{"formula": "MoSi2", "sg": "I4/mmm, #139", "case": "V_Mo defect", "xc": "r²SCAN + dilute-defect thermodynamics with r²SCAN vibrations", "remark": "this method missed its lab check on diffusion in compounds; may not be converged with the cell's size", "log10 of the equilibrium concentration per lattice site at 400 °C (stoichiometric crystal)": -17.3, "log10 of the equilibrium concentration per lattice site at 400 °C (0.2 at.% excess Mo)": -39.0, "log10 of the equilibrium concentration per lattice site at 400 °C (0.2 at.% excess Si)": -2.5}